{"formula": "Ga6InP7", "sg": "R3m", "xc": "PET-OMAD-S (machine-learned potential)", "shear modulus (Hill average) [GPa]": 41.63, "Young's modulus (Hill average) [GPa]": 105.6, "elastic constant C11 [GPa]": 138.9, "elastic constant C12 [GPa]": 47.09, "elastic constant C13 [GPa]": 39.17, "elastic constant C33 [GPa]": 153.5}
{"formula": "LaTi2Mn3", "sg": "P4/mmm", "xc": "MACE-MPA-0 (machine-learned potential)", "shear modulus (Hill average) [GPa]": 43.38, "Young's modulus (Hill average) [GPa]": 108.0, "elastic constant C11 [GPa]": 146.5, "elastic constant C12 [GPa]": 21.01, "elastic constant C13 [GPa]": 48.30, "elastic constant C33 [GPa]": 106.3}
{"formula": "ZnFe2CrN", "sg": "P4/mmm", "xc": "MACE-MPA-0 (machine-learned potential)", "shear modulus (Hill average) [GPa]": 78.01, "Young's modulus (Hill average) [GPa]": 198.4, "elastic constant C11 [GPa]": 263.5, "elastic constant C12 [GPa]": 98.17, "elastic constant C13 [GPa]": 85.82, "elastic constant C33 [GPa]": 240.1}
{"formula": "ordered Ga0.2Al0.8As", "sg": "I-4", "xc": "GFN1-xTB (tight binding)", "shear modulus (Hill average) [GPa]": 28.27, "Young's modulus (Hill average) [GPa]": 73.99, "Poisson's ratio (Hill average)": 0.309, "Vickers hardness (empirical estimate) [GPa]": 4.268, "longitudinal speed of sound in a polycrystal [km/s]": 4.967, "transverse speed of sound in a polycrystal [km/s]": 2.612}